| formula | symmetry | case | functional | average nearest-neighbor distance around Ir (CN = 2) [angstrom] |
|---|---|---|---|---|
| MgIrRuCoC | Pmmm, #47 | SL with (m, n) = (3, 3) | DFT-PBEsol | 2.021 |